Compound & Symmetry & System & Functional & Remark & Result & experimental value \\
\hline
FeTe & - & 2D sheet & GGA-PBE & - & lowest optical phonon at the zone centre (negative if imaginary) 85.51 cm⁻¹ & - \\
HfZrO$_{4}$ & No. 65 & +3% [001] uniaxial strain, lateral dimensions fixed & GGA-PBE & - & lowest optical phonon at the zone centre (negative if imaginary) 92.44 cm⁻¹; mean electronic relative permittivity 4.926; long-wavelength refractive index (mean over directions) 2.220 & - \\
hexagonal MoP & - & -2.25% equibiaxial strain in (0001) & CHGNet 0.3.0 (machine-learned potential) & - & lowest optical phonon at the zone centre (negative if imaginary) 245.1 cm⁻¹ & - \\
Bi$_{2}$Se$_{3}$ & - & 2D sheet & PET-OMat-S (machine-learned potential) & - & lowest optical phonon at the zone centre (negative if imaginary) 37.38 cm⁻¹ & - \\
Sr$_{3}$HfZr$_{2}$O$_{9}$ & No. 65 & - & SevenNet-l3i5 (machine-learned potential) & - & lowest optical phonon at the zone centre (negative if imaginary) -107.7 cm⁻¹ & - \\
trigonal Te & P3221 & -2.25% biaxial strain in the (0001) plane & vdW-DF2 & doubtful: it relaxed to a cell whose proportions differ from the given one's by over 8% & lowest optical phonon at the zone centre (negative if imaginary) 82.99 cm⁻¹ & - \\
Si$_{2}$GeN$_{4}$ & No. 1 & under uniaxial strain of +1% in the [010] direction & r²SCAN & - & lowest optical phonon at the zone centre (negative if imaginary) 152.8 cm⁻¹; mean electronic relative permittivity 4.265; long-wavelength refractive index (mean over directions) 2.065 & - \\
TaNbC2 & Pmm2 & - & PET-OMat-S (machine-learned potential) & - & lowest optical phonon at the zone centre (negative if imaginary) 91.32 cm⁻¹ & - \\
α-GeTe & No. 160 & under uniaxial strain of +1.2% in the [0001] direction & PET-MAD-S 1.6 (machine-learned potential) & - & lowest optical phonon at the zone centre (negative if imaginary) 115.1 cm⁻¹ & - \\
Cd3In2O6 & R3m & - & MACE-MPA-0 (machine-learned potential) & - & lowest optical phonon at the zone centre (negative if imaginary) 34.61 cm⁻¹ & - \\
Co$_{4}$Ni$_{4}$Si$_{3}$Ge & No. 6 & - & PET-OMat-S (machine-learned potential) & - & lowest optical phonon at the zone centre (negative if imaginary) 117.9 cm⁻¹ & - \\
Rh$_{2}$S$_{3}$ & No. 167 & P = 1.5 GPa & MACE-MPA-0 (machine-learned potential) & - & lowest optical phonon at the zone centre (negative if imaginary) 94.91 cm⁻¹ & - \\
TiSiO$_{4}$ & No. 113 & - & r2SCAN+D3(BJ)-ATM & - & lowest optical phonon at the zone centre (negative if imaginary) 62.33 cm⁻¹ & - \\
PbSe & No. 63 & +2.4% [100] uniaxial strain, lateral dimensions fixed & GFN1-xTB (tight binding) & doubtful: it relaxed to a cell whose proportions differ from the given one's by over 8% & lowest optical phonon at the zone centre (negative if imaginary) -34.01 cm⁻¹ & - \\
Co$_{2}$FeMg & No. 225 & - & GGA-PBE & - & lowest optical phonon at the zone centre (negative if imaginary) 188.0 cm⁻¹ & - \\
ZnCdSeTe & No. 156 & - & GGA-PBEsol & - & lowest optical phonon at the zone centre (negative if imaginary) 38.34 cm⁻¹ & - \\
Ba$_{2}$AgSb & No. 225 & +0.5% equibiaxial strain in (110) & GGA-PBE & - & lowest optical phonon at the zone centre (negative if imaginary) 53.02 cm⁻¹ & - \\
ScTaO4 & P-4m2 & - & SevenNet-l3i5 (machine-learned potential) & - & lowest optical phonon at the zone centre (negative if imaginary) -147.0 cm⁻¹ & - \\
fluorite-type SrF$_{2}$ & - & +1% equibiaxial strain in (110) & GGA-PBE & - & lowest optical phonon at the zone centre (negative if imaginary) 182.2 cm⁻¹; mean electronic relative permittivity 2.207 & unstrained SrF2 (fluorite, Fm-3m): electronic permittivity 2.07 \\
wurtzite GaP & - & [0001], [11$\bar{2}$0] shear strain component = +5.4% & r²SCAN & - & lowest optical phonon at the zone centre (negative if imaginary) 81.51 cm⁻¹; mean electronic relative permittivity 9.251; long-wavelength refractive index (mean over directions) 3.042 & unstrained GaP (F-43m): electronic permittivity 9.1 (300 K), refractive index 3.31 (visible) \\
SbI$_{3}$ & No. 173 & - & PET-OMat-S+D3(BJ) (machine-learned potential) & - & lowest optical phonon at the zone centre (negative if imaginary) 36.03 cm⁻¹ & - \\
ScBiFe$_{2}$O$_{6}$ & No. 146 & - & MACE-MPA-0 (machine-learned potential) & - & lowest optical phonon at the zone centre (negative if imaginary) 110.9 cm⁻¹ & - \\
PbHgSe2 & R3m & - & PBE+D3 & - & lowest optical phonon at the zone centre (negative if imaginary) 15.46 cm⁻¹ & - \\
Al$_{5}$As$_{2}$Sb$_{3}$ & No. 119 & - & SevenNet-l3i5 (machine-learned potential) & - & lowest optical phonon at the zone centre (negative if imaginary) 48.90 cm⁻¹ & - \\